Simulation summary

| Compound | Space group | Functional | Result |
|---|---|---|---|
| SiSe2 | Cmc2_1 | r2SCAN+rVV10 | nearest neighbours (Si–Se) 2.26 Å |
| Sc3SbSe2 | C2/c | DFT-r2SCAN | elastic constant (C46) 22.6 GPa |
| Au2La3Sb3 | P6_3/mmc | r2SCAN+rVV10 | permittivity at 633 nm (ε1) 6.5; permittivity at 633 nm (ε2) 20 |
| NdBaNaSi3O9 | P2_12_12_1 | DFT-r2SCAN | distance to the next valence band 0.00 eV |
| HfCu2Tl2S4 | C2/m | DFT-r2SCAN | electrons per atom (filled shells, Tl 6s) 1.9; band centre from the valence band top (filled shells, Tl 6s) -5.30 eV; electrons per atom (filled shells, Tl 6p) 0.9; electrons per atom (filled shells, Cu 3d) 9.7; band centre from the valence band top (filled shells, Cu 3d) -2.42 eV; electrons per atom (filled shells, Hf 5d) 2.7 |
| Bi3Ga3Sc10 | P-62m | DFT-r2SCAN | mean Bader basin volume (Sc) 14.7 Å³; mean Bader basin volume (Ga) 33.7 Å³; mean Bader basin volume (Bi) 37.8 Å³ |
| ZrSr2BaO5 | Immm | DFT-r2SCAN | electron density of states mass 1.3 m_e; effective density of conduction states at 300 K 3.6e+19 per cm³; distance to the next conduction band 1.22 eV; hole mass 2.8 m_e; hole density of states mass 7.9 m_e; effective density of valence states at 300 K 5.5e+20 per cm³ |
| RbCH4 | Pnma | r2SCAN+rVV10 | states at the Fermi level per eV per atom of its element (C 2p) 0.006; states at the Fermi level per eV per atom of its element (H 1s) 0.004 |
| BiLaO3 | R3c | r2SCAN shifted to the HSE06 gap with spin–orbit coupling | refractive index at 589 nm (across c) 2.37; refractive index at 589 nm (along c) 2.31 |
| Sc3NiIn5 | P-62m | DFT-r2SCAN | permittivity at 633 nm (ε1) 0.55; permittivity at 633 nm (ε2) 19 |
| LaBaSi4N7 | P6_3mc | DFT-r2SCAN | electrons per atom (filled shells, Si 3p) 1.2; band centre from the valence band top (filled shells, Si 3p) -4.68 eV; electrons per atom (filled shells, N 2p) 4.4; band centre from the valence band top (filled shells, N 2p) -2.98 eV |
| GaIn3Pt2Ca2 | Cm | DFT-r2SCAN | resistivity times mean free path along worst axis 21.2 ×10⁻¹⁶ Ω m² |